Simulation summary

Formula  Symmetry  Case  Theory  Remark  Result  experimental value
TiNbCN(11-20)  R3m, No. 160  9.3 Å thick film  DFT-PBE  -  specific surface energy 2.72 J/m²  -
SnSSe  P63mc, No. 186  free-standing 2D crystal, 4L  HSEsol  -  calculated min. direct gap 1.489 eV  -
ordered Mg0.8Zn0.2O(100)  C2/m, No. 12  17.2 Å thick film  rigid-ion Morse (force field)  -  specific surface energy 2.87 J/m²  -
wurtzite InAs  P63mc  (10-10) surface, 11.2 Å film  PBEsol+D3  -  specific surface energy 0.64 J/m²  InAs (F-43m): surface energy 0.43 J/m² (single crystal, (110) face, indentation)
ordered CuIn0.5Al0.5O2  Pnnm, No. 58  -  MACE-MPA-0+D3(BJ) (machine-learned potential)  -  E_f -1.69 eV atom⁻¹  -
W4SnMo3S16  P-6m2, No. 187  -  PET-MAD-S 1.6 (machine-learned potential)  doubtful: it includes the strain energy of another functional's geometry  mixing energy relative to WMoS4 and WSnS4 in the P-6m2 structure 60.23 meV/atom  -
CdGeP2  R3m, No. 160  Al_Ge, 1 in every 7 substituted  DFT-PBEsol  -  unit cell dimension a 3.977 Å; lattice parameter c 19.77 Å; avg. dopant–NN distance (4 neighbors) 2.433 Å; volume change per atom -0.667 %  -
rock-salt NbC  Fm-3m  (001) surface, 13.5 Å film  DFT-PBE  -  mean nearest-neighbour distance 2.184 Å; slab thickness between the outermost nuclei 11.30 Å; shortest interatomic distance d_min 2.076 Å  -
Ge3Si8P  Cm, No. 8  pair in the close arrangement  DFT-PBE  -  calculated highest occupied to lowest unoccupied eigenvalue gap 0.000 eV  -
IrPtGeSi  P21/m  (010) surface, 7.2 Å film  revPBE  -  DOS within ~0.2 eV of E_F 0.455 states/eV per atom  -
ordered CdSe0.75S0.25  Pm-3m, No. 221  -  WC  doubtful: it includes the strain energy of another functional's geometry  mixing energy relative to CdS and CdSe in the Fm-3m structure 11.64 meV/atom  -
RhPb2(101)  I4/mcm, No. 140  4.4 Å thick film  RPBE  -  calculated E_g 0.00 eV  bulk RhPb2 (C16, I4/mcm): band gap 0 eV (a metal, no gap)
ZnIn2Te4  I-42m, No. 121  -  DFT-PBEsol  -  E_f -0.32 eV atom⁻¹  -
TiSi(10-10)  P63/mmc, No. 194  11.8 Å thick film  WC  -  calculated E_g 0.00 eV  bulk TiSi (Pnma): band gap 0 eV (metallic, no gap)
ordered AlP0.5As0.25Sb0.25(11-20)  R3m, No. 160  10.1 Å thick film  DFT-r2SCAN  -  E_vac − E_VBM 5.19 eV  -
Sn3Si4Ge7  I-4m2, No. 119  V_Sn (q = 0) (site 2 of 2), 28-site supercell  DFT-r2SCAN  doubtful  net spin magnetisation per cell 0.482 μ_B; maximum site-projected spin moment 0.038 μ_B  -
RuRh  C2/m, No. 12  -  SevenNet-0 (machine-learned potential)  -  volume 14.1 Å3/atom  -
LiI  -  (001) thin film, ~15 Å thick, outermost Li replaced by Ag  r2SCAN+rVV10  -  E_vac − E_CBM 3.86 eV  -
B2 AgSc(110)  -  9.6 Å thick film  WC  doubtful: it includes the strain energy of another functional's geometry  specific surface energy 1.40 J/m²  -
ReSTe  F-43m, No. 216  -  DFT-PBE  -  E_f -0.37 eV atom⁻¹  -
GeSi5(010)  Imm2, No. 44  H-passivated thin film, t = 17.4 Å  DFT-PBEsol  -  E_vac − E_CBM 3.80 eV  -
CoMn(10-10)  R-3m, No. 166  5.6 Å thick film  DFT-PBEsol  doubtful  electron work function 4.81 eV  -
ZrAl3-type Pd3Tl  I4/mmm  -  BLYP  doubtful  DOS within ~0.4 eV of E_F 0.411 states/eV per atom  -
beta-MgCl2  -  V_Mg (q = 0), 72-atom simulation cell, +1% equibiaxial strain parallel to (0001)  rVV10  -  calculated largest eigenvalue gap in the neighborhood of the Fermi level 4.830 eV; calculated highest occupied to lowest unoccupied eigenvalue gap 0.000 eV  undoped MgCl2 (R-3m): band gap 9.2 eV